Sc4Ir3RhPt4Zn4 [P-43m] by OFR2 (remark: doubtful: it includes the strain energy of another functional's geometry) => energy of mixing ΔE_mix (reference states: ScRhPtZn and ScIrPtZn, both in space group F-43m) -0.083 meV/atom